DFT results

Within DFT-HSE06, a N substitutional on S in a sheet of NiSeS (doped with 25% nitrogen) (remark: doubtful: this method may have relaxed the cell to another structure than the given one) is found to have a density of states within about 0.4 eV of the Fermi level of 0.320 states/eV per atom.